DFT results

(100) ZrMo₄ surface in I4/m, 10.7 Å film / HSEsol / density of states within about 0.2 eV of the Fermi level: 0.655 states/eV per atom
(010) Rb₂CaZn₂Se₄ surface in C2/m, 4.1 Å film / DFT (LDA) / ionization potential: 4.59 eV
CaLa₃Ti₄O₁₂ in Pm / AM05 / density of states within about 0.4 eV of the Fermi level: 0.393 states/eV per atom
ordered Hf₁.₅Zr₁.₅Co₂Si₃ in Amm2 / r²SCAN+rVV10 / density of states within about 0.4 eV of the Fermi level: 0.695 states/eV per atom
(010) TaNbMoP₃ surface in Cm, 8.2 Å film / r²SCAN+SOC (remark: doubtful: it includes the strain energy of another functional's geometry) / surface energy: 2.55 J/m2
(100) SrLaNiO₄ surface in I4mm, 9.5 Å film / optPBE-vdW (remark: doubtful: it includes the strain energy of another functional's geometry) / surface energy: 1.32 J/m2
(100) CrP₂ surface in C2/m, 10.6 Å film / MS1 / calculated band gap: 0.00 eV
(010) YC surface in C2/m, 3.5 Å film / DFT-r2SCAN / mean distance to the nearest neighbour: 1.837 Å / distance between the film's outermost nuclei: 2.651 Å / shortest distance between two atoms: 1.401 Å
(001) YScIr surface in Pnma, 8.6 Å film / vdW-DF-C09 / work function: 2.36 eV
Nb₆FeAs₂ in P6̄2m / r²SCAN+rVV10 / volume: 16.4 Å³/atom
(010) KTlCu₂Cl₄ surface in I222, 14.7 Å film / DFT-PBEsol / calculated band gap: 2.60 eV
SrAg₂Al₂ in Cmme, substitutional cadmium on the aluminum site (4-fold site), 1 in 12 / DFT-r2SCAN / density of states within about 0.4 eV of the Fermi level: 0.469 states/eV per atom
(100) NbWMo₃ surface in I4mm, 7.9 Å film / r²SCAN+SOC / density of states within about 0.2 eV of the Fermi level: 0.911 states/eV per atom
Ga5AlN3Sb3 in Cm, neutral O interstitial, 36-atom cell / DFT-HSE06 / calculated widest gap near the Fermi level: 0.535 eV / calculated gap between filled and empty levels: 0.535 eV
KBiSSe in R3m, neutral Se-on-S antisite, 28-atom cell, from the pure elements / DFT-PBEsol / formation energy: 0.13 eV
VGa₂O₄ in Imma, substitutional niobium on the vanadium site, 1 in 4 / DFT-HSE06 / density of states within about 0.4 eV of the Fermi level: 0.045 states/eV per atom / spin polarisation near the Fermi level: -60.52 % / net spin moment of the cell: 0.276 μB / largest spin moment on one atom: 2.332 μB
NbVO₅ in Pnma, substitutional cadmium on the vanadium site, 1 in 4 / r²SCAN0 (remark: doubtful) / calculated widest gap near the Fermi level: 2.650 eV
Cr₂PdTe₆ in P3̄1m, atomically thin sheet, 1 layer / rVV10 / formation energy: -0.03 eV/atom
Mg₂ZnO₃ in P4/mmm, substitutional bismuth on the zinc site, 1 in 8 / DFT-r2SCAN / lattice constant a: 3.034 Å / lattice constant c: 12.95 Å / mean distance from the doped site to its 6 nearest neighbours: 2.307 Å / change in volume per atom: 5.332 %
(100) Sr₂Mn₃As₂O₂ surface in I4/mmm, 7.8 Å film / vdW-DF / work function: 2.93 eV
(100) IrNi₄ surface in I4/m, 8.4 Å film / DFT-r2SCAN / magnetic moment: 0.82 μB/atom
zircon-type LuVO₄, substitutional cadmium on the lutetium site, 1 in 8 / DFT-HSE06 (remark: doubtful: it includes the strain energy of another functional's geometry) / substitution energy: 10.08 eV
FeNi4 in C2/m / DFT-PBEsol / volume: 10.5 Å³/atom
(101̄1) ilmenite-type CaSnO₃ surface, 13.6 Å film / DFT (LDA) / electron affinity: 3.25 eV